According to r2SCAN+rVV10, CuI(110) [F-43m]/ZrO2(100) [P42/nmc] has a W_sep of 0.364 J m-2, a shortest interatomic distance across the interface of 1.88 angstrom and a dipole-induced potential shift at the interface of 0.810 eV.